Computed values

compound & symmetry & case & method & remark & result \\
\hline
tetragonal HfAgZn & P4/nmm, No. 129 & - & SevenNet-0 (machine-learned potential) & doubtful: it relaxed to a cell whose proportions differ from the given one's by over 8% & elastic constant C44 28.53 GPa; Hill-averaged Poisson ratio 0.422; polycrystalline longitudinal sound velocity 3.343 km/s; transverse sound velocity vt of the polycrystalline aggregate 1.226 km/s; Debye temperature from elastic constants 157.4 K \\
KNa2VO4 & - & slab model of the (100) surface, ~14 Å thick, indexed on the ordered crystal's axes, outermost O replaced by Se & HSE06 & - & E_vac − E_VBM 6.68 eV \\
triclinic SrAuZn11 & P-1, No. 2 & neutral vacant Zn site (Va_Zn) (next to 1 Au, 1 Sr and 12 Zn), 26-atom cell, chemical potentials of the pure elements & SG4 & doubtful: it includes the strain energy of another functional's geometry & E_f 1.05 eV \\
wolframite-type MgWO4 & P2/c & (001) surface, 9.9 Å film & WC & - & E_vac − E_VBM 7.17 eV \\
tetragonal SrY4In5(101) surface & P4/mmm, No. 123 & 11.1 Å thick film & r²SCAN & - & surface energy σ 1.08 J m-2 \\
orthorhombic VAu2 & Cmcm, No. 63 & - & vdW-DF2 & - & average DOS within approximately ±0.4 eV of the Fermi level 0.962 states/eV per atom; spin polarization ratio near the Fermi energy 63.83 %; maximum spin magnetic moment on a single atom 1.890 μ_B \\
GeRhTe3 & R-3 & - & r2SCAN+D3(BJ) & - & calculated direct band gap 0.756 eV \\
monoclinic Ga4PAs2Sb & Pm, No. 6 & neutral vacant Ga site (Va_Ga) (next to 3 As and 1 Sb), 32-atom cell, chemical potentials of the pure elements & HSE06 & doubtful: it includes the strain energy of another functional's geometry & E_f 3.06 eV \\